With RPBE//rev-vdW-DF2, we obtain for an adlayer of SiCl on Ni(111) (0.85 nm² cell) (remark: not checked against measurements; at best metastable in rev-vdW-DF2; a forced packing, past saturation) a mean formation energy per adsorbate (13.0 per nm², against SiH4(g), HCl(g) and H2(g)) of -0.07 eV. With harmonic transition-state theory on rev-vdW-DF2, we obtain for splitting of chemisorbed Al(CH₃)₃F into adsorbed Al(CH₃)₃ and a fluorine adatom on Al-terminated Al₃Ta(110) (remark: this method missed its lab check on barriers; only an estimate, as no saddle converged) a log10 of the forward rate constant in s⁻¹ (200 °C) of 5.7, a log10 of the forward rate constant in s⁻¹ (300 °C) of 6.9, a log10 of the forward rate constant in s⁻¹ (400 °C) of 7.8 and a log10 of the backward rate constant in s⁻¹ (300 °C, per site at unit coverages) of 8.2. Calculations on B1-phase Al₀.₇₅Sc₀.₂₅N with Gd occupying 8.33% of cation sites (unstressed, disorder represented by a single Al₃₂Sc₁₂Gd₄N₄₈ quasirandom cell) with r2SCAN (remark: the same calculation in HSE06 missed its lab check; 4f levels left out) yield a calculated band gap (counting any defect levels) of 1.46 eV. Calculations on the reaction Hf(NMe2)4 → Hf(NMe2)3* + NMe2* (Hf(NMe2)4 = tetrakis(dimethylamido)hafnium) at a full inhibitor layer of acetylacetone (enol) (bound by Hacac → C5H7O2* + ½ H2; 2.5 per nm²) on bare Ru(0001) (1.57 nm² cell, gas at 10 Pa) with transition-state theory on optB88-vdW//r²SCAN+rVV10 (remark: not checked against measurements; from a constrained structure, not a true saddle; other bonds change too; the inhibitors move aside, over an unknown barrier; with estimated vibrations) yield a log10 of the net rate per site in s⁻¹, ignoring competing reactions (150 °C) of -11.6, a log10 of the net rate per site in s⁻¹, ignoring competing reactions (250 °C) of -10.6 and a log10 of the net rate per site in s⁻¹, ignoring competing reactions (350 °C) of -10.0. With HSE06 on r²SCAN geometries, we obtain for an O atom (bonded to 1 In and 2 Zn; 1.84 Å from the defect) at interstitial H (charge +1; as a hydroxyl; nearest metals Zn at 2.5 Å, Ga at 2.6 Å, Zn at 2.6 Å, In at 2.6 Å and In at 2.8 Å) in amorphous InGaZnO4 of low density (4.75 g/cm³) (remark: such values missed their lab check; a learned potential made the glass) a quadrupole coupling C_Q of ¹⁷O of 3.62 MHz. With r²SCAN+rVV10//rev-vdW-DF2, we obtain for Al(C₂H₅)₃* decomposition to Al(C₂H₅)₂* + C₂H₅* on an Al-terminated γ-TiAl(110) slab (remark: the same calculation in rev-vdW-DF2 missed its lab check; it probably has a faster way to split; the slab's lower magnetic state isn't used; a reactant or product has no intact minimum) an activation barrier from the adsorbed reactant of 0.03 eV and an energy of the transition state relative to the gas-phase reactant of -1.31 eV. With r²SCAN+rVV10, we obtain for an inhibitor layer of (3-aminopropyl)triethoxysilane (bound by APTES + OH* → SiC9H22NO3* + H2O) on non-crystalline Al₂O₃ with 7.2 surface OH groups per square nanometer (1.11 nm² periodic slab, molecular surface concentration 0.9 nm⁻²) (remark: another form of the layer is likelier; one patch of a glass that a learned potential made; some protons have moved; the slab has a lower form) a highest occupied level of the slab (relative to vacuum) of -5.80 eV and a lowest unoccupied level of the slab (relative to vacuum) of -1.31 eV. Calculations on a defect pair of a Mg atom occupying a Si lattice site and a P atom occupying a Si lattice site in low quartz (silicon(IV) oxide) (charge 0, spin 1/2, about C1 symmetry, nucleus: Mg with 4 O at 1.83 to 1.99 Å, part of the defect, 1.99 Å from the atom with the most spin) with PBEsol on HSE06 geometries (remark: HSE06, which gave the structure, may spread the hole too far; the isotropic part lacks core polarization) yield an isotropic ²⁵Mg hyperfine coupling a of 3.41 MHz and an axial ²⁵Mg hyperfine coupling b (A∥ = a + 2b) of -0.11 MHz. Calculations on the gas-phase dissociative electron attachment e⁻ + Ti(MeCp)F3 → Ti(MeCp)F2 + F⁻ with r²SCAN-D4//ωB97X-D3(BJ) (remark: not checked against measurements) yield a thermochemical threshold energy at 0 K of 2.37 eV. Calculations on bis(cyclopentadienyl)dihydridomolybdenum adsorbed on a full inhibitor layer of aniline (bound by aniline → C6H6N* + ½ H2; 2.6 per nm²) on bare Mo(110) (1.54 nm² cell, gas at 10 Pa) with transition-state theory on optB88-vdW//r²SCAN+rVV10 (remark: not checked against measurements; with estimated vibrations) yield a log10 of the equilibrium fractional coverage by the intact molecule, ignoring reactions (250 °C) of -5.7. With PBEsol ΔSCF on r²SCAN+rVV10 geometries, we obtain for a Hf atom (bonded to 4 Cl, and to 3 Co of the surface) of intact adsorbed HfCl4 on pristine cobalt (0001) substrate (adsorbed at a surface density of 1.19 × 10¹⁴ per cm²) (remark: not checked against measurements; about the mean of a spin-split line; less sure for a transition metal in a compound) a core-level Hf 4f7/2 binding-energy shift (relative to Hf bonded to 4 Cl in gaseous HfCl4, after adding the adsorbate-free surface's work function) of -3.38 eV. With ωB97M-V//ωB97X-D3(BJ), we obtain for the dissociative (e,2e) reaction of gas-phase BH₂F leading to neutral BHF and the H⁺ ion (remark: not checked against measurements) a thermochemical threshold energy at 0 K of 17.94 eV. Calculations on the Au interstitial in 3C-carborundum with HSE06 yield a distance from the Au atom to its nearest neighbour, C (charge +1) of 2.05 Å. Calculations on cation-codoped polar orthorhombic ZrO₂ containing Mg (3.12% of cation sites) and W (3.12% of cation sites) (unstressed, disorder represented by a single Zr₃₀MgWO₆₄ quasirandom cell) with r2SCAN (remark: not checked against measurements) yield a mean optical permittivity of 5.05. Calculations on electron ionization of gaseous CF₂CFCF₂ with neutral loss of C₂F₃ to leave CF₂⁺ and 2 free electrons (parent molecule: pentafluoroallyl radical) with PBE0-D3(BJ)//ωB97X-D3(BJ) (remark: not checked against measurements) yield a thermochemical threshold energy at 0 K of 14.69 eV. Calculations on electron ionization of gaseous SiH₃(NCO) with neutral loss of SiH₃ to leave NCO⁺ and 2 free electrons with PBE0-D3(BJ)//ωB97X-D3(BJ) (remark: not checked against measurements) yield a thermochemical threshold energy at 0 K of 16.57 eV. Calculations on an O atom (bonded to C and Hf; accepting an H bond from N; one of 3 alike) of intact adsorbed Hf(OMe)4 on amorphous Si₃N₄ (NH₂: 4.3 nm⁻², NH: 4.3 nm⁻²) (adsorbed at a surface density of 0.86 × 10¹⁴ per cm²) with r²SCAN ΔSCF on r²SCAN+rVV10 geometries (remark: its lab check passed, but had no case like this; one small patch, and a learned potential made the glass; the surface is metastable, as it has a lower form) yield a core-level O 1s binding energy (from the vacuum level of the adsorbate-free surface, calibrated to one measured line) of 535.49 eV. Calculations on the gas-phase reaction P(OH)3 → P(OH)2 + OH with a collision-limit estimate on r²SCAN-D4//PBE0-D3(BJ) (remark: not checked against measurements) yield a log10 of an upper bound on the high-pressure rate constant in s⁻¹ (200 °C) of -28.0, a log10 of an upper bound on the high-pressure rate constant in s⁻¹ (300 °C) of -19.9 and a log10 of an upper bound on the high-pressure rate constant in s⁻¹ (400 °C) of -14.2. With r²SCAN+rVV10, we obtain for the reaction [Cl]* + Ru(EtCp)2 → EtCp* + [Cl]Ru(EtCp) (Ru(EtCp)2 = bis(ethylcyclopentadienyl)ruthenium) at a full inhibitor layer of dichlorodimethylsilane (bound by SiMe2Cl2 → SiC2H6Cl* + Cl*; 1.7 per nm²), less one molecule per cell, on clean TiN(100) (1.78 nm² periodic slab model) a reacting Ru-Cl distance at the transition state of 2.79 Å, a reacting C-Ti distance at the transition state of 2.57 Å, a reacting Ru-C distance at the transition state (shortest of 5) of 2.35 Å and a reacting Ru-C distance at the transition state (longest of 5) of 2.90 Å. With ωB97X-D3(BJ), we obtain for gaseous Rh(PF3)2⁺ (singlet, cation of: bis(trifluorophosphine)rhodium) a zero-point energy of 0.622 eV. With rev-vdW-DF2, we obtain for the reaction Ru(cyclo[C(CHCH3)CHCHCHCH])(EtCp)* → Ru(EtCp)* + cyclo[C(CHCH3)CHCHCHCH]* on Al-terminated RuAl(100) a Ru-C distance in the transition state (breaking bond) of 3.07 Å, a magnitude of the transition state's imaginary frequency (rigid slab) of 12 cm-1, a net Bader charge on the adsorbate in the transition state of -2.77 e and a zero-point correction to the forward barrier of -0.01 eV. Calculations on the aqueous equilibrium [CrO2F3]⁻ + HF ⇌ [CrOF4(OH)]⁻ with PBE0-D3(BJ)/SMD//B3LYP-D4 with 12 explicit outer waters (remark: not checked against measurements, and ωB97M-V/SMD's mean absolute error on binding constants is 1.8 log units; a relaxation didn't converge; a species often fell apart among outer waters) yield a log10 of the equilibrium constant at 25 °C of -24.5. Calculations on SiH₂F₂* → SiH₂F* + F* on Ir(211) with r²SCAN+rVV10//rev-vdW-DF2 (remark: not checked against measurements; a pose with a barely broken bond is lower) yield a reaction energy (each species adsorbed separately) of -0.29 eV. With HSE06+rVV10 on r²SCAN+rVV10 geometries, we obtain for one molybdenum atom on an unsupported, defect-free monolayer of 1T-HfS₂ (initial adsorption site, periodic layer of 48 atoms per supercell) a highest filled level relative to the vacuum (on the atom's side) of -6.12 eV and a lowest empty level relative to the vacuum (on the atom's side) of -4.37 eV. Calculations on the reaction WH₅(g) → WH₄(g) + H(g) with PBE0-D3(BJ)//ωB97X-D3(BJ) (remark: not checked against measurements) yield a bond dissociation energy at 0 K of 2.28 eV. With a collision-limit estimate on ωB97M-V//PBE0-D3(BJ), we obtain for the gas-phase reaction Y(iPr-fmd)3 → Y(iPr-fmd)2 + iPr-fmd (iPr-fmd: N,N'-diisopropylformamidinato) (remark: not checked against measurements; the functionals disagree widely) a log10 of an upper bound on the high-pressure rate constant in s⁻¹ (200 °C) of -34.7, a log10 of an upper bound on the high-pressure rate constant in s⁻¹ (300 °C) of -24.5 and a log10 of an upper bound on the high-pressure rate constant in s⁻¹ (400 °C) of -17.4. Calculations on an O atom (bonded to 2 In, 1 Ga and 1 Zn; 3.82 Å from the defect) at interstitial H (charge -1; as a hydroxyl; nearest metals In at 2.5 Å, In at 2.7 Å, Ga at 2.8 Å, In at 2.8 Å and In at 2.9 Å) in amorphous In-Ga-Zn oxide (In:Ga:Zn = 2:2:1) with LAK on r²SCAN geometries (remark: such values missed their lab check; a learned potential made the glass; metals trap two of the electrons, and in HSE06 such forms are almost never as stable as charge +1) yield a quadrupole coupling C_Q of ¹⁷O of -3.14 MHz. With HISS + one-dimensional multiphonon theory with HSE06 coupling, we obtain for Zn on Ga's site in wurtzite GaN (P63mc) (net spin 1 μB at charge 0 and 0 μB at charge -1) (remark: from an extrapolated curve; near or past the s-wave limit, so it only shows fast capture; such values missed their lab check badly, and real capture can be far faster) a direct multiphonon capture cross-section at 300 K (hole capture at charge -1) of 6.3e-12 cm². With ωB97M-V/C-PCM//B3LYP-D4 with no outer waters, we obtain for the solution-phase equilibrium C₆H₄N₃⁻ + [Sn(H₂O)₅]²⁺ ⇌ [Sn(C₆H₅N₃)(OH)(H₂O)₂]⁺ + 2 H₂O (solvent: water) (ligand, in any protonation state: benzotriazole) (remark: the same calculation in ωB97M-V/SMD missed its lab check) a log10 of the binding constant at 25 °C of 14.7. With transition-state theory on r²SCAN+rVV10, we obtain for H2O adsorbed on a full inhibitor layer of acetic acid (bound by AcOH + OH* → C2H3O2* + H2O; 3.9 per nm²) on non-crystalline Ta₂O₅ with 4.7 surface OH groups per square nanometer (1.27 nm² surface unit cell, gas-phase pressure of 10 Pa) (remark: this method missed its lab check on layers' densities and losses; includes a rearrangement of the surface; one patch of a glass that a learned potential made; the reference surface relaxed to a lower form; the slab has a lower form) a log10 of the equilibrium fractional coverage by the intact molecule, ignoring reactions (250 °C) of -2.7. With B2GP-PLYP-D3(BJ)//ωB97X-D3(BJ), we obtain for the reaction AlFI(g) → AlI(g) + F(g) (remark: not checked against measurements) a bond dissociation energy at 0 K of 4.70 eV. Calculations on a slab model of the antipolar orthorhombic Pbca ZrO₂ (100) surface (free-standing, 6 cation layers) (indices based on a 10.1 × 5.3 × 5.1 Å unit cell, +1.5% in-plane biaxial strain, no adsorbates) with r²SCAN+rVV10 (remark: not checked against measurements; the k-mesh can miss a band edge) yield an ionisation energy (mean of both faces) of 7.40 eV, an electron affinity (mean of both faces) of 3.47 eV and a calculated band gap (counting any surface states) of 3.93 eV.